As measured, TaSi2 (P6222) has a work function of 4.71 eV (298 K). tantalum disilicide(0 0 1) [I4/mmm] (4.1 Å thick) was studied in DFT (PBEsol), where its work function φ equals 4.40 eV. Within DFT (PBEsol), V_P (q = 0) (site 6 of 10) in Ga10AlInP10As2 [P1] (24-atom supercell) is found to have a mean outward relaxation of the nearest neighbours around the defect of -0.190 Å and a maximum change in position of a host atom of 0.593 Å.